Within DD-r²SCAN, the Ca–F complex (CaGa–FO) in beta-Ga₂O₃ (charge-state-specific ground-state geometry) (remark: not checked against measurements) is found to have a trap level E_t − E_v (+/0) of 1.21 eV, a ∂(ε(+1/0) − E_VBM)/∂P of -7 meV/GPa and a d[E_C − ε(+1/0)]/dP of 52 meV/GPa.
Within RPBE//rev-vdW-DF2, the reaction Co(tmeda)Cl2* + SiI3* → Co(tmeda)Cl* + SiClI3* on Co/Si-terminated CoSi2(110) (tmeda: tetramethylethylenediamine) (remark: close to its periodic image, so may depend on the cell's size; only an estimate, as no saddle converged) is found to have an activation energy relative to the separately adsorbed reactants of 0.82 eV.
An Al atom (in C2H6Al; bonded to 2 C, and to 5 Cu of the surface) of the adsorbed product of the step AlMe3 → AlMe2* + Me* on clean Cu(110) (surface coverage 0.93 nm⁻²) was studied in RPBE ΔSCF on r²SCAN+rVV10 geometries (remark: its lab check passed, but had no case like this; its calibration, in a metal, may not carry over; the product may have lower forms), where its Al 2p3/2 binding energy (referenced to the Fermi level, calibrated to one measured line) equals 72.66 eV.
Within r²SCAN+rVV10, the reaction N(surface) + 3 HF(g) → 3 F(surface) + NH3(g) on GaN (101̄0) slab with every top Ga bonded to one F and every top N to one H, after 1.0 N/nm² were exchanged, each N for 3 F (A = 0.99 nm² per surface cell) (remark: not checked against measurements; a rebuilt layer, which a real surface needn't reach) is found to have a cumulative average reaction energy up to this coverage, starting from zero of -1.01 eV.
Within LAK on r²SCAN geometries, an O atom (bonded to 3 In and 1 Ga; 3.41 Å from the defect) at an O vacancy holding one H (charge +1; as H on metal; the missing O was bonded to 3 In; nearest metals In at 2.0 Å, In at 2.5 Å, In at 3.2 Å, In at 3.3 Å and Ga at 3.5 Å) in amorphous InGaZnO_x (In/Ga/Zn molar ratio 3/2/1) (remark: such values missed their lab check; a learned potential made the glass; the sign means little, as η is near 1) is found to have a ¹⁷O QCC (C_Q) of 2.74 MHz.
Within rev-vdW-DF2, the surface reaction MoBr₄_ads → MoBr₃_ads + Br_ads on Mo(110) with 14.3 × 10¹⁴ cm⁻² of preadsorbed Al (lateral cell area: 1.12 nm²) is found to have a Mo–Br distance in the transition state, breaking bond of 3.65 Å, a magnitude of the TS imaginary frequency with the slab atoms held fixed of 35 cm-1, a Bader charge on the adsorbate in the transition state (net) of -3.00 e and a ZPE correction to the forward barrier of -0.01 eV.
H2 adsorbed on bare In0.5Ga0.5As(110) (coverage 0.69 per nm², intact) was studied in r²SCAN+rVV10 (remark: the alloy is an ordered stand-in), where its shortest nonbonded H···In distance between adsorbate H and surface In equals 2.86 Å and its largest H-H bond length change upon adsorption equals 0.007 Å.
a single Pd adatom on bare α-quartz SiO2(0001), closed by siloxane bridges was studied in rev-vdW-DF2 (remark: the same calculation in r2SCAN+rVV10 missed its lab check on barriers), where its E_d (hopping, easiest direction) equals 0.065 eV.